The reaction InCp → C5H4In* + H* (by C-H scission; InCp = (cyclopentadienyl)indium) at a full inhibitor layer of (dimethylamino)trimethylsilane (bound by SiMe3(NMe2) → SiC5H14N* + ½ H2; 2.0 per nm²) on Mo (110), bare (lateral cell area: 1.54 nm²) was studied in optB88-vdW//r²SCAN+rVV10 (remark: not checked against measurements; the inhibitors move aside, over an unknown barrier), where its reaction energy before product desorption, relative to the separated reactants equals -1.54 eV.
Within transition-state theory on rev-vdW-DF2//r²SCAN+rVV10, the reaction W-[C4H11Si]* + MoCl5 → W-MoCl4* + [C4H11Si]Cl at a full inhibitor layer of butylsilane (bound by SiH3(nBu) → SiC4H11* + ½ H2; 4.7 per nm²) on W (110), bare (A = 1.48 nm², P = 10 Pa) (remark: not checked against measurements; from a constrained structure, not a true saddle; other bonds change too; the adsorbed precursor is ionized, so this holds only at about one per cell; the top is only an upper limit; the top may be a constrained point on the way into the layer; with estimated vibrations) is found to have a base-10 logarithm of the per-site net rate in s⁻¹ at 250 °C, assuming no competing reactions of -2.5, a base-10 logarithm of the per-site net rate in s⁻¹ at 400 °C, assuming no competing reactions of -2.3 and a base-10 logarithm of the per-site net rate in s⁻¹ at 550 °C, assuming no competing reactions of -2.0.
Within r²SCAN+rVV10, the reaction MoO2(acac)2 → C10H13MoO6* + H* (by C-H scission; MoO2(acac)2 = bis(acetylacetonato)dioxomolybdenum) on Ru (0001), bare (lateral cell area: 1.57 nm²) (remark: not checked against measurements; a structure isn't fully relaxed) is found to have an energy of the adsorbed products relative to the separated reactants, with surface annealing of -4.72 eV.
Within transition-state theory on ωB97M-V//r²SCAN+rVV10, the reaction O-H* + ZrCp(NMe2)3 → O-Zr(C5H5)(NMe2)2* + HNMe2 (ZrCp(NMe2)3 = (cyclopentadienyl)tris(dimethylamido)zirconium) at a full inhibitor layer of butanethiol (bound by BuSH + OH* → C4H9S* + H2O; 3.3 per nm²) on a-HfO2 with an OH site density of 6.7 sites/nm² (A = 1.19 nm², P = 10 Pa) (remark: not checked against measurements; a surface atom is drawn up, over an unknown barrier; from a constrained structure, not a true saddle; one patch of a glass that a learned potential made; with estimated vibrations) is found to have a base-10 logarithm of the per-site net rate in s⁻¹ at 150 °C, assuming no competing reactions of -15.7, a base-10 logarithm of the per-site net rate in s⁻¹ at 250 °C, assuming no competing reactions of -13.7 and a base-10 logarithm of the per-site net rate in s⁻¹ at 350 °C, assuming no competing reactions of -12.4.
The reaction O-H* + Hf(NMe2)4 → O-Hf(NMe2)3* + HNMe2 (Hf(NMe2)4 = tetrakis(dimethylamido)hafnium) at a full inhibitor layer of bis(dimethylamino)dimethylsilane (bound by SiMe2(NMe2)2 + H* → SiC4H12N* + C2H7N; 2.8 per nm²), less one molecule per cell, on model of the native oxide film on cobalt, wurtzite CoO(0001) with bridging OH at a surface density of 5.7 nm⁻² (A = 1.40 nm², P = 10 Pa) was studied in transition-state theory on r²SCAN+rVV10 (remark: not checked against measurements; from a constrained structure, not a true saddle; with estimated vibrations), where its base-10 logarithm of the per-site net rate in s⁻¹ at 150 °C, assuming no competing reactions equals -1.3, its base-10 logarithm of the per-site net rate in s⁻¹ at 250 °C, assuming no competing reactions equals -2.1 and its base-10 logarithm of the per-site net rate in s⁻¹ at 350 °C, assuming no competing reactions equals -2.6.
Trihydrido(trimethylamine)aluminium adsorbed on a-SiO2 with an OH site density of 4.1 sites/nm² (lateral cell area: 1.45 nm²) was studied in HSE06-D3(BJ)//r²SCAN+rVV10 (remark: not checked against measurements; one patch of a glass that a learned potential made; the slab has a lower form), where its molecular ΔE_ads (negative for binding) equals -1.29 eV.
Within optB88-vdW//r²SCAN+rVV10, RuO4 adsorbed on a full inhibitor layer of butanoic acid (bound by nPrCOOH → C4H7O2* + ½ H2; 5.6 per nm²) on bare (100) face of TiN (lateral cell area: 1.78 nm²) (remark: not checked against measurements; the adsorbed precursor is ionized, so this holds only at about one per cell) is found to have a molecular ΔE_ads (negative for binding) of -1.21 eV.
The reaction PH2(tBu) → PH2* + tBu* (PH2(tBu) = (tert-butyl)phosphine) on clean p(2×2)-reconstructed Ge(100) surface with asymmetric dimers (A = 1.28 nm², P = 10 Pa) was studied in transition-state theory on rev-vdW-DF2//r²SCAN+rVV10 (remark: this method missed its lab check on sticking probabilities; a higher saddle may lie on the way; a lower path may exist; a structure isn't fully relaxed; an approximate top, which may be no true saddle; the product may have a lower form; with estimated vibrations), where its base-10 logarithm of the per-site net rate in s⁻¹ at 150 °C, assuming no competing reactions equals -9.9, its base-10 logarithm of the per-site net rate in s⁻¹ at 250 °C, assuming no competing reactions equals -7.3, its base-10 logarithm of the per-site net rate in s⁻¹ at 350 °C, assuming no competing reactions equals -6.2 and its base-10 logarithm of the per-site net rate in s⁻¹ at 450 °C, assuming no competing reactions equals -5.3.
The reaction Hf(NEtMe)4 → C12H31HfN4* + H* (by C-H scission, on the surface's metal atoms; Hf(NEtMe)4 = tetrakis(ethylmethylamido)hafnium) on bare cubic TaN(100), distorted (lateral cell area: 1.54 nm²) was studied in r²SCAN+rVV10 (remark: not checked against measurements; a structure isn't fully relaxed; the ideal slab's distortion is peculiar to this cell), where its energy of the adsorbed products relative to the separated reactants, with surface annealing equals -4.72 eV.
Within transition-state theory on optB88-vdW//r²SCAN+rVV10, H2 adsorbed on (0001)-oriented AlN (uppermost Al sites ¾ NH2, ¼ NH3) with N-bound MoOF3 left by HF elimination between MoOF4 and a surface N-H group (lateral cell area: 1.00 nm²) (remark: not checked against measurements; the polar slab has an unscreened field; the precursor's own reaction is doubtful; the reference surface relaxed to a lower form) is found to have a decadic logarithm of the molecular desorption rate constant in s⁻¹ at 350 °C of 13.1 and a decadic logarithm of the molecular desorption rate constant in s⁻¹ at 450 °C of 13.0.
The reaction O-H* + Mo(NMe2)4 → O-Mo(NMe2)3* + HNMe2 (Mo(NMe2)4 = tetrakis(dimethylamido)molybdenum) on model Ru native oxide: disordered RuO2 overlayer on Ru(0001), 3.8 OH per nm² (A = 1.57 nm², P = 10 Pa) was studied in transition-state theory on rev-vdW-DF2//r²SCAN+rVV10 (remark: this method missed its lab check on sticking probabilities; a lower path may exist; its electronic state is in doubt; one patch of a glass that a learned potential made), where its log10(k_−1/s⁻¹) for the reverse step at 250 °C equals 10.8 and its lg of the reactive collision probability at the surface at 250 °C equals 0.0.
The reaction C5H9O2* → C4H9* + CO2 at a full inhibitor layer of pivalic acid (bound by tBuCOOH → C5H9O2* + ½ H2; 3.4 per nm²) on Cu (111), bare (lateral cell area: 1.48 nm²) was studied in transition-state theory on r²SCAN+rVV10 (remark: this method missed its lab check on layers' densities and losses; with estimated vibrations), where its Arrhenius Ea of the forward reaction at 250 °C equals 2.71 eV, its logarithmic forward prefactor log10(νf/s⁻¹) at 250 °C equals 13.1 and its log10 of the forward rate constant in s⁻¹ at 250 °C equals -12.9.